First-principles data

antifluorite Na<sub>2</sub>O, uniaxial strain ∥ [111]: -1.2% by LDA → total energy per atom referenced to zero strain 0.485 meV/atom, uniaxial normal stress (compression negative) -0.971 GPa
inverse perovskite Ba<sub>3</sub>PbO, biaxially strained by -0.8% in the (001) plane by MACE-MPA-0 (machine-learned potential) → total energy per atom referenced to zero strain 0.949 meV/atom, half-trace of the in-plane stress tensor (compression negative) -0.572 GPa
ordered Si<sub>0.5</sub>Sn<sub>0.5</sub> (Fm-3m, no. 225), biaxially strained by -0.75% in the (001) plane by GFN1-xTB (tight binding) → total energy per atom referenced to zero strain 2.043 meV/atom, half-trace of the in-plane stress tensor (compression negative) -2.326 GPa
GeBiInTe4, sheet, +1.2% uniaxial strain along a shortest lattice vector by MS2 → total energy per atom referenced to zero strain 0.635 meV/atom, 2D uniaxial stress σ (positive in tension) 0.847 N/m
Ba3ZrTi2O9 (P4mm), +2% biaxial strain in the (001) plane by SCAN → total energy per atom referenced to zero strain 10.16 meV/atom, half-trace of the in-plane stress tensor (compression negative) 6.311 GPa
HfZr2NbO8 (P-4m2), +1.5% biaxial strain in the (001) plane by PET-OMAD-S (machine-learned potential) → total energy per atom referenced to zero strain 8.736 meV/atom, half-trace of the in-plane stress tensor (compression negative) 8.352 GPa
WMo<sub>2</sub> (C2/m, no. 12), biaxially strained by +2% in the (001) plane by EAM (force field) → total energy per atom referenced to zero strain 18.37 meV/atom, half-trace of the in-plane stress tensor (compression negative) 8.993 GPa
Pb<sub>3</sub>ZrTi<sub>2</sub>O<sub>9</sub> (Pmm2, no. 25), ε<sub>biax</sub> = +1% in the (001) plane, all other strains zero by PBEsol → total energy per atom referenced to zero strain 2.588 meV/atom, half-trace of the in-plane stress tensor (compression negative) 3.008 GPa
β-GaN, biaxially strained by -1.2% in the (001) plane by Stillinger-Weber (force field) → total energy per atom referenced to zero strain 3.423 meV/atom, half-trace of the in-plane stress tensor (compression negative) -4.013 GPa
ordered Si<sub>0.5</sub>Ge<sub>0.5</sub>O<sub>2</sub> (Cmmm, no. 65), uniaxial strain ∥ [001]: +1.5% by rigid-ion Morse (force field) → total energy per atom referenced to zero strain 2.445 meV/atom, uniaxial normal stress (compression negative) 5.853 GPa
rock-salt PbTe, uniaxial strain ∥ [001]: -1.2% by GFN1-xTB (tight binding) → total energy per atom referenced to zero strain 4.530 meV/atom, uniaxial normal stress (compression negative) -4.109 GPa
ordered MoS0.25Se0.25Te1.5 (P3m1, No. 156), ε_biax = +1.6% in the (0001) plane by r²SCAN+rVV10 → total energy per atom referenced to zero strain 6.018 meV/atom, half-trace of the in-plane stress tensor (compression negative) 2.547 GPa
zinc-blende ZnS (F-43m), +2% biaxial strain in the (111) plane, other dimensions held by PBE → total energy per atom referenced to zero strain 7.509 meV/atom, half-trace of the in-plane stress tensor (compression negative) 3.070 GPa
Al3GaP4 (Cm), +3.6% uniaxial strain along [010], other dimensions held by PET-MAD-S 1.6 (machine-learned potential) → total energy per atom referenced to zero strain 11.90 meV/atom, uniaxial normal stress (compression negative) 5.060 GPa
wurtzite Si<sub>0.5</sub>Ge<sub>0.5</sub> (P6<sub>3</sub>mc, no. 186), ε<sub>biax</sub> = +3% in the (0001) plane, all other strains zero by LDA → total energy per atom referenced to zero strain 23.80 meV/atom, half-trace of the in-plane stress tensor (compression negative) 5.610 GPa
ZrSi<sub>3</sub>O<sub>8</sub> (P3, no. 143), uniaxial strain ∥ [0001]: +1.6% by r2SCAN → total energy per atom referenced to zero strain 1.966 meV/atom, uniaxial normal stress (compression negative) 2.353 GPa
In<sub>3</sub>GaSe<sub>2</sub>S<sub>2</sub> (R3m, no. 160), ε<sub>biax</sub> = +3% in the (0001) plane, all other strains zero by MACE-MPA-0+D3(BJ) (machine-learned potential) → total energy per atom referenced to zero strain 15.21 meV/atom, half-trace of the in-plane stress tensor (compression negative) 2.794 GPa
YGe<sub>2</sub>NbO<sub>8</sub> (I-4, no. 82), +2% strain along [100], no Poisson relaxation by PBEsol → total energy per atom referenced to zero strain 4.427 meV/atom, uniaxial normal stress (compression negative) 7.206 GPa
2H-ScCuO<sub>2</sub>, biaxially strained by +1.2% in the (10-10) plane by r2SCAN → total energy per atom referenced to zero strain 3.838 meV/atom, half-trace of the in-plane stress tensor (compression negative) 3.964 GPa
Ti<sub>4</sub>MoN<sub>5</sub> (R-3m, no. 166), biaxially strained by +2% in the (0001) plane by GFN1-xTB (tight binding) → total energy per atom referenced to zero strain 7.365 meV/atom, half-trace of the in-plane stress tensor (compression negative) 4.311 GPa
BaSrLaRuO6 (R3), -4.5% biaxial strain in the (0001) plane by SevenNet-l3i5+D3(BJ) (machine-learned potential) → total energy per atom referenced to zero strain 20.39 meV/atom, half-trace of the in-plane stress tensor (compression negative) -4.611 GPa
CsAg2In2As3 (P-4m2), +1.5% biaxial strain in the (001) plane, other dimensions held by PBEsol → total energy per atom referenced to zero strain 2.540 meV/atom, half-trace of the in-plane stress tensor (compression negative) 1.001 GPa
MoNiP2 (P-3m1), +1.6% biaxial strain in the (0001) plane by MACE-MPA-0 (machine-learned potential) → total energy per atom referenced to zero strain 4.939 meV/atom, half-trace of the in-plane stress tensor (compression negative) 3.596 GPa
ScBN<sub>2</sub> (Cm, no. 8), biaxially strained by +2% in the (001) plane by CHGNet 0.3.0 (machine-learned potential) → total energy per atom referenced to zero strain 6.460 meV/atom, half-trace of the in-plane stress tensor (compression negative) 4.937 GPa